PET-MAD-S 1.6 (machine-learned potential) gives Ti2TaNbGe2 (#115) a volume per atom of 17.1 A^3/atom.
HSE06+D3(BJ) predicts that ZnAs2Te (R3m) has a calculated minimum direct band gap of 1.053 eV.
TASK predicts that Ag2CuAsS4 (I-4) has an electron band mass of 0.21 m_e.
PET-MAD-S 1.6+D3(BJ) (machine-learned potential) gives Ba2SrCaTe4 (P2/m) a lowest ω_opt(Γ) (< 0 if imaginary) of 44.02 cm^-1, a lattice thermal conductivity at 300 K, averaged over x, y and z of 4.432 W/(m·K) and an average lattice thermal conductivity of the isotopically pure crystal at 300 K of 4.502 W/(m·K).